Calculated properties

- otherwise clean silicon(001) with the 2×1 reconstruction, reaction I* + H* → HI(g) (recombinative desorption) at neighbouring atoms of two dimers in one row (Si-I and Ge-H), A<sub>cell</sub> = 2.36 nm²: r²SCAN+rVV10 (remark: not checked against measurements; a state with two lone dangling bonds may have a lower, spin-polarized form) energy of the separated products relative to the initial state 2.46 eV
- hydroxylated bixbyite Y2O3(111), with 3.1 bridging OH per nm², etch step *Y + *OH + HF(g) + HF(g) → *Y-F + HF(g) + H2O(g) (HF turning OH into H2O, with a second HF as the proton's relay), 1.94 nm² slab cell: r²SCAN+rVV10 (remark: not checked against measurements) energy of the separated products relative to the separated reactants -0.64 eV
- the reaction AlFI2* → AlI2* + F* on Al-terminated D023-ZrAl3(110): r²SCAN+rVV10//rev-vdW-DF2 (remark: this method puts whole depositions too far uphill) reaction energy with each species adsorbed separately 0.24 eV
- reaction HfH(cyclo[CCHCHCHCH])CpCl* → HfH(cyclo[CCHCHCHCH])(Cp)* + Cl* on Hf/N-terminated HfN(100): rev-vdW-DF2 (remark: this method puts whole depositions too far uphill) reaction energy with each species adsorbed separately 0.09 eV
- amorphous HfSiO4, reaction Si-O + CH3OH → Si-OCH3 + H-O of one molecule with one Si-O bond, at one 1.6 Å bond picked for a low transition state, with the attacked Si bonded to 4 O, and the leaving O to 1 Si and 1 Hf at an angle of 151° to the bond: r²SCAN+rVV10 (remark: this method missed its lab check on reaction energies; a learned potential made the glass; other bonds change too; the search is unsure in glasses with a metal; the attacked bond doesn't fully break) reaction energy ΔE referenced to the isolated molecule and the bare glass, negative if favorable -0.43 eV
- HCOOH* → HCOO* + H* step on ruthenium(0001) carrying 3.1 preadsorbed N,N'-dimethylacetamidinate (Me-amd) ligands per nm², 1.59 nm² cell, Me-amd: N,N'-dimethylacetamidinate: rev-vdW-DF2 (remark: not checked against measurements) reaction energy with each species adsorbed separately -1.12 eV
- AlH<sub>3</sub>Cl(ads) → AlH<sub>2</sub>Cl(ads) + H(ads) on Al/Cu-terminated η2-CuAl(001) in the b < c < a axis setting: optB88-vdW//rev-vdW-DF2 (remark: this method puts whole depositions too far uphill) reaction energy with each species adsorbed separately 0.22 eV
- dimer-reconstructed Si(100)-(2×1) surface with each dimer atom capped by one Cl, etch step (*Si)2(*SiCl)SiCl + Cl(g) → Si-Cl-Si, with the radical bridging the two atoms whose bond has parted (Cl• breaking the Si-Si dimer bond; doped with P; P in place of a subsurface Si, two bonds from the site), 1.18 nm² slab cell: RPBE//r²SCAN+rVV10 (remark: not checked against measurements; a structure isn't fully relaxed; without the halogen atom's spin-orbit coupling) ΔE from the separated reactants to the product -0.40 eV
- step Si<sub>2</sub>H<sub>6</sub>* + Cl* → SiH<sub>3</sub>SiH<sub>2</sub>* + HCl* on Si-terminated TaSi<sub>2</sub>(10-12) at a pre-existing Cl coverage of 9.2 per nm², slab cell with a surface area of 1.53 nm²: RPBE//rev-vdW-DF2 (remark: not checked against measurements; the surface itself rearranges; the layer rearranges into a lower form than its reference; it may split as it lands; the layer rearranges into a higher form than its reference, and a lower one may exist; an adsorbed state may be short-lived; the layer has a lower arrangement that the search missed; may include a further rebuilding of the surface; the layer is metastable) reaction energy with each species adsorbed separately 0.80 eV
- amorphous hydrogenated silicon with 10 at.% hydrogen content (simulated as H<sub>12</sub>Si<sub>108</sub>), reaction Si-Si + H2S → Si-SH + H-Si of one molecule with one Si-Si bond, reaction at one typical bond 2.36 Å long, with 4 Si around the attacked silicon and 4 Si around the outgoing one, whose remaining bonds lie 88°, 102° and 111° from the reacting bond: PBE0-D3(BJ) on r²SCAN+rVV10 geometries (remark: the same calculation in r2SCAN+rVV10 missed its lab check on reaction energies; a learned potential made the glass; other bonds change too; some cells of the glass have a lower form) reaction energy ΔE referenced to the isolated molecule and the bare glass, negative if favorable 1.44 eV
- α-cristobalite SiO2(101) with 4.9 single silanols per nm², reaction O-Sb(OEt)2* → O-Sb(OH)(OEt)* + CH2=CH2 (alkene elimination; following O-H* + Sb(OEt)3 → O-Sb(OEt)2* + EtOH; the grafted Sb is bonded to one O of the surface), 1.63 nm² cell: HSE06-D3(BJ)//r²SCAN+rVV10 (remark: not checked against measurements) E<sub>rxn</sub> to fully separated products 1.29 eV, energy of reaction to the separated products, best of the sites examined 0.93 eV, reaction energy to the adsorbed products, before desorption 0.87 eV, desorption energy of the gaseous product 0.42 eV
- MoO<sub>2</sub>I<sub>2</sub>(ads) → MoO<sub>2</sub>I(ads) + I(ads) on tetragonal MoSi<sub>2</sub>(110) (Mo/Si termination): rev-vdW-DF2 (remark: this method puts whole depositions too far uphill) reaction energy with each species adsorbed separately 0.11 eV
- amorphous GeSe, reaction Ge-Se + HF → Ge-F + H-Se of one molecule with one Ge-Se bond, at one 2.37 Å bond picked as typical, with the attacked Ge bonded to 2 Se and 2 Ge, and the leaving Se to 2 Ge at an angle of 107° to the bond: PBE0-D3(BJ) on r²SCAN+rVV10 geometries (remark: the same calculation in r2SCAN+rVV10 missed its lab check on reaction energies; a learned potential made the glass) reaction energy ΔE referenced to the isolated molecule and the bare glass, negative if favorable 0.63 eV
- fluorinated wurtzite ZnO (10-10) surface with an F coverage of 11.9 nm⁻², ligand transfer F* + B(NMe2)3 → NMe2* + BF(NMe2)2, which hands NMe2 to a top Zn atom (originally bonded to 4 F and 1 O), 1.34 nm² slab cell: r²SCAN+rVV10 (remark: not checked against measurements; other bonds change too; the surface is metastable, as it has a lower form) reaction energy before product desorption, relative to the separated reactants -1.13 eV
- HfF<sub>4</sub> (100), ligand transfer F* + SiCl4 → Cl* + SiFCl3, which hands Cl to a top Hf atom (originally bonded to 6 F; already with 2 Cl in place of as many F), 1.52 nm² slab cell: rev-vdW-DF2//r²SCAN+rVV10 (remark: not checked against measurements; other bonds change too) energy of the separated products relative to the separated reactants 0.41 eV, reaction energy before product desorption, relative to the separated reactants -0.20 eV, product desorption energy 0.61 eV
- surface site with coordination number 5 on α-AlF<sub>3</sub>(01-12), ligand transfer F* + SiCl(CH3)3 → Cl* + SiF(CH3)3, which hands Cl to a top Al atom (originally bonded to 5 F), 1.92 nm² slab cell: ωB97M-V//r²SCAN+rVV10 (remark: not checked against measurements; the ligand ends on another atom) energy of the separated products relative to the separated reactants -0.07 eV, product desorption energy 1.14 eV
- Ge(001)-(2×1), bare except at the reaction site, reaction Cl* + H* → HCl(g) (recombinative desorption) at facing atoms of two dimer rows (Ge-Cl and Ge-H), in-plane supercell area 2.56 nm²: HSE06-D3(BJ)//r²SCAN+rVV10 (remark: not checked against measurements) E<sub>rxn</sub> to fully separated products 1.55 eV, reaction energy to the adsorbed products, before desorption 1.14 eV, desorption energy of the gaseous product 0.41 eV
- the reaction cyclo[C(CHCH3)CHCHCHCH]* → cyclo[C(CHCH2)CHCHCHCH]* + H* on Rh(100): RPBE//rev-vdW-DF2 (remark: not checked against measurements) reaction energy with each species adsorbed separately -0.12 eV
- methylated silica glass (SiCOH) with three Si atoms per methyl group (simulation cell Si<sub>30</sub>C<sub>10</sub>O<sub>55</sub>H<sub>30</sub>), reaction Si-CH3 + CH3OH → Si-OCH3 + CH4 of one molecule with one Si-CH3 bond, mean from a sample of 3 typical bonds: PBE0-D3(BJ) on r²SCAN+rVV10 geometries (remark: the same calculation in r2SCAN+rVV10 missed its lab check on reaction energies; the glass is a bond-switching model) reaction energy (relative to the gas-phase molecule and pristine glass, by-product in the gas phase, negative if exothermic) -1.15 eV
- a-SiOₓ (x = 1.75, Si<sub>40</sub>O<sub>70</sub> model), reaction Si-Si + HCl → Si-Cl + H-Si of one molecule with one Si-Si bond, at one representative 2.34 Å bond, attacked Si coordinated to 3 O and 1 Si, leaving Si coordinated to 3 O and 1 Si at 102°, 115° and 120° to that bond: r²SCAN on r²SCAN+rVV10 geometries (remark: the same calculation in r2SCAN+rVV10 missed its lab check on reaction energies; the glass is a bond-switching model) reaction energy ΔE referenced to the isolated molecule and the bare glass, negative if favorable 0.29 eV
- CH<sub>3</sub> loss from Al(acac)(CH<sub>3</sub>)<sub>2</sub>* giving Al(acac)(CH<sub>3</sub>)* + CH<sub>3</sub>* on Cu(111), acac: acetylacetonate: RPBE//rev-vdW-DF2 (remark: this method puts whole depositions too far uphill) reaction energy with each species adsorbed separately 0.40 eV
- reaction MoH2Cp2* → MoH2(Cp)* + (Cp)* on Mo(111): rev-vdW-DF2 (remark: this method puts whole depositions too far uphill; an adsorbate's ring lies on the surface, and has nearly left its metal) reaction energy with each species adsorbed separately -0.50 eV
- dissociation of SiClN(C(CH<sub>3</sub>)(NCH<sub>3</sub>))(CH<sub>3</sub>)* into SiN(C(CH<sub>3</sub>)(NCH<sub>3</sub>))(CH<sub>3</sub>)* and Cl* on Co/Si-terminated CoSi<sub>2</sub>(110): r²SCAN+rVV10//rev-vdW-DF2 (remark: not checked against measurements) reaction energy with each species adsorbed separately -0.45 eV
- reaction NiCpN* → Ni(Cp)* + N* on Al-terminated NiAl(100): rev-vdW-DF2 (remark: this method puts whole depositions too far uphill) reaction energy with each species adsorbed separately -1.24 eV